Task: estimate the LC-ωPBE-D3(BJ)/SMD//B3LYP-D4 result for the aqueous oxidation of the Ga-As bond of GaCl2(H2O)-AsH2 (a cluster model of GaAs) by H2O2 (3 further explicit waters, etchant at 1 mol/L, multistep oxidation) (remark: this method missed its lab check; the change with temperature is unreliable; B3LYP-D4 and ωB97M-V disagree, so the saddle may be misplaced; the metal has fewer neighbors than in many solids, so may react far more easily than its film; the metal may hold too few waters; ωB97M-V's barriers on metals are below measured ones).
Answer: lg(k/s⁻¹) per bond from Eyring theory at 80 °C and c(etchant) = 1 mol/L -6.5

Task: estimate the DFT (PBEsol) result for layered hexagonal phase of AlN containing zinc at 12.5% and hafnium at 12.5% of the cation sites, constrained to stay flat (stress-free, one quasi-random Al36Zn6Hf6N48 cell) (remark: not checked against measurements).
Answer: a-axis lattice constant 3.371 Å and lattice constant c 4.290 Å

Task: estimate the ωB97M-V//ωB97X-D3(BJ) result for the gas-phase dissociation InMeCl⁻ → InMe⁻ + Cl (remark: not checked against measurements).
Answer: energy of dissociation at 0 K 4.78 eV

Task: estimate the HSE06 (relaxed in HSE06) result for amorphous indium gallium zinc oxide (In:Ga:Zn = 10:1:1 in atomic ratio) with interstitial oxygen (at a site where it rests at charge 0 as a peroxide ion, with O bonded to In at 2.18 Å, In at 2.26 Å, and O bonded to In at 2.16 Å, In at 2.22 Å) (remark: a learned potential made the glass; not checked against measurements, and a related check on crystals missed; one site in one model).
Answer: effective correlation energy U_eff -0.66 eV

Q: What does B3LYP-D4/C-PCM give for the fourth intermediate in the aqueous oxidation of the Si-H bond of SiHF2-H by HO2⁻ (3 further explicit waters, etchant at 1 mol/L, multistep oxidation; at this point: adduct)?
A: The Si–H distance to the leaving group is 1.489 Å, the Si-O bond length (entering group) is 1.804 Å and the angle between the newly formed bond and the leaving-group bond is 83 deg.

Task: estimate the rev-vdW-DF2 result for adsorbed cyclo[C(CH(CH3)2)CHCH2C(CH3)CHCH] on the Ru(10-11) surface.
Answer: shortest C–Ru bond length between adsorbate and surface 2.16 Å and maximum C-C bond length within the adsorbate 1.54 Å

Q: What does HSE06 on r2SCAN geometries give for an In atom (bonded to 5 O at 2.08 to 2.19 Å) in low-density amorphous InGaZnO4 (5.24 g/cm³) (defect-free, quenched sample 6) (remark: such values missed their lab check, which had only other elements; a learned potential made the glass; the sign means little, as η is near 1)?
A: The QCC C_Q for In-115 is -247 MHz.

Q: What does ωB97M-V//ωB97X-D3(BJ) give for PCl2(SH)⁻(g) → PCl2⁻(g) + SH(g) (remark: not checked against measurements)?
A: The energy of dissociation at 0 K is 2.39 eV.

Task: estimate the hybrid DFT (HSE06) result for a hafnium–oxygen divacancy in ferroelectric orthorhombic hafnium dioxide (charge -3, spin 1/2, on the O site with 3 Hf at a mean 2.10 Å, about C1 symmetry, nucleus: O with 4 Hf at 2.12 to 2.24 Å, 2.24 Å from the atom with the most spin) (remark: the electron may be partly the host's own).
Answer: ¹⁷O principal hyperfine coupling constant (smallest in magnitude) -14.2 MHz, intermediate-magnitude principal value of the ¹⁷O hyperfine tensor -14.2 MHz, ¹⁷O principal hyperfine coupling constant (largest in magnitude) -18.2 MHz and core contribution to the ¹⁷O Fermi contact term 0.68 MHz

Task: estimate the a collision-limit estimate on r2SCAN-D4//PBE0-D3(BJ) with Lindemann falloff result for the gas-phase reaction WCl6 → WCl5 + Cl (remark: not checked against measurements; spin-orbit coupling is treated only roughly).
Answer: log10(k_max / s⁻¹) at 300 °C in 100 Pa N2, with k_max an upper bound on the rate constant -4.0

Q: What does ωB97X-D3(BJ) give for gaseous HfCp2Br2⁺ (doublet, cation of: dibromobis(cyclopentadienyl)hafnium)?
A: The ZPE correction is 4.662 eV.

Q: What does DD-PBE0 on r2SCAN geometries give for In dissolved interstitially in low-k organosilicate glass (SiCOH) with two CH3 groups for every three Si (charge 0, mean over cells' lowest sites) (remark: not checked against measurements; the glass is a bond-switching model)?
A: The solution energy referenced to the isolated In atom is 0.02 eV.

Task: estimate the harmonic transition-state theory on r2SCAN+rVV10//rev-vdW-DF2 result for the reaction HCOOH* + I* → HCOO* + HI* on the Mo(321) surface (remark: the same calculation in rev-vdW-DF2 missed its lab check on barriers).
Answer: lg(k_f/s⁻¹) at 200 °C, site-normalised, unit coverages -1.3, lg(k_f/s⁻¹) at 300 °C, site-normalised, unit coverages 1.2, lg(k_f/s⁻¹) at 400 °C, site-normalised, unit coverages 2.9 and common logarithm of the rate constant of the back reaction in s⁻¹ per site, at 300 °C and unit coverages 10.6

Q: What does r2SCAN-D4//ωB97X-D3(BJ) give for gaseous NCl2Br (name: bromodichloroamine) (remark: not checked against measurements)?
A: The adiabatic ionization energy (AIE) is 9.23 eV, the vertical electron affinity is 1.57 eV, the adiabatic electron affinity with substantial bond lengthening in the anion is 2.87 eV and the VDE (anion optimizes to a highly stretched structure) is 3.45 eV.

Task: estimate the r2SCAN+rVV10 result for the etch step (*Si)Si(OH)3 + H2O(g) → *SiH + Si(OH)4(g) (H2O breaking the last Si-Si back bond; once the site has reacted with 2 H2O) on Si(100)-(2×1) surface with every surface dimer terminated by one H per atom (1.18 nm² cell) (remark: this method missed its lab check on barriers; a higher saddle may lie on the way).
Answer: forward activation barrier starting from the adsorbed reactant 1.38 eV, E_TS − E_separated reactants 0.91 eV and reverse barrier from the adsorbed products 2.40 eV

Task: estimate the RPBE on r2SCAN+rVV10 geometries result for a shorted capacitor of polar (Pca21) Hf0.5Zr0.5O2 (001) between Mo(110) electrodes (8 cation planes thick, ordered alloy, bcc Mo strained to fit the film, abrupt single-domain model, polarization counted from cubic fluorite, with 1/2 F added for each outermost cation at its top interface, polarized away from the top interface) (remark: not checked against measurements; includes any change in the interface's reconstruction).
Answer: energy change from the stoichiometric interface (relative to F2 at 0 K, uncorrected) -3.55 eV per F added

Q: What does RPBE give for V_O near the a-Al2O3/a-InGaZn4O7 interface (1.4 Å into the amorphous InGaZn4O7 from interface 2, total charge 0, reaction: the O vacancy + H2 → 2 H on its cations) (remark: one path at one site in one model; not checked against measurements)?
A: The relative energy of the transition state (zero: separated neutral site and H2 gas molecule) is 2.25 eV and the ΔE_FS vs. neutral site + H2(g) is 1.09 eV.

Task: estimate the r2SCAN + a Boltzmann size-effect model result for alpha-Rh2As ((001) top surface, current along [110], single crystal with fully diffuse surfaces) (remark: not checked against measurements; its bulk resistivity comes from a calculation that missed its lab check).
Answer: film resistivity ρ at t = 5 nm, T = 295 K 15.3 micro-ohm cm, film resistivity ρ at t = 10 nm, T = 295 K 10.1 micro-ohm cm and film resistivity ρ at t = 20 nm, T = 295 K 7.28 micro-ohm cm

Task: estimate the r2SCAN+rVV10 result for the etch step (*Ge)GeF3 + HF(g) + NH3(g) → *GeH + GeF4(g) + NH3(g) (HF breaking the last Ge-Ge back bond, with NH3 as the proton's relay; once the site has reacted with 2 HF) on Ge(110) with one H bonded to every outermost Ge atom (1.36 nm² cell) (remark: not checked against measurements).
Answer: co-adsorption energy of both molecules before reaction (negative if bound) -1.06 eV, reaction energy from the separated reactants to the separated products -0.34 eV, reaction energy with products still adsorbed, relative to the separated reactants -0.83 eV and total desorption energy of both gaseous products 0.49 eV

Q: What does r2SCAN + a Boltzmann size-effect model give for D019 MoIr3 ((10-11) top surface, current along [-12-10], single crystal with fully diffuse surfaces) (remark: not checked against measurements; its bulk resistivity comes from a calculation that missed its lab check)?
A: The film resistivity ρ at t = 5 nm, T = 295 K is 23.9 micro-ohm cm, the film resistivity ρ at t = 10 nm, T = 295 K is 19.3 micro-ohm cm and the film resistivity ρ at t = 20 nm, T = 295 K is 17.0 micro-ohm cm.

Q: What does hybrid DFT (HSE06) give for Ca3Tl5 (Cmcm) (r2SCAN structure, axes b < a < c)?
A: The areal ballistic conductance for transport normal to the (111) plane is 0.292 ×10¹⁵ S/m².

Task: estimate the optB88-vdW//rev-vdW-DF2 result for a layer of adsorbed N(CH3)2 on Si-terminated ZrSi2(021) (lattice parameters c < a < b) (0.92 nm² cell) (remark: not checked against measurements; the surface itself rearranges; a forced packing, past saturation).
Answer: adlayer formation energy per adsorbate at 6.6 nm⁻², from CH4(g), NH3(g) and H2(g) 1.74 eV

Task: estimate the r2SCAN+rVV10 result for pseudomorphic Ag/Au(111) (3 monolayers).
Answer: Φ 4.44 eV, shortest distance between the first layer and substrate Au atoms 2.88 Å, Bader charge per atom in the first layer 0.10 e, magnitude of the topmost atomic layer's Hirshfeld magnetic moment per atom (spin only) 0.00 μ_B and ε_d − E_F (top layer) -4.38 eV

Task: estimate the DFT (r2SCAN) result for an extra Cu atom in organosilicate glass (SiCOH) with one methyl group to each Si (charge 0, mean over cells' lowest sites) (remark: the glass is a bond-switching model).
Answer: atoms-in-molecules (AIM) charge on Cu 0.64 e and net spin magnetization 1 μ_B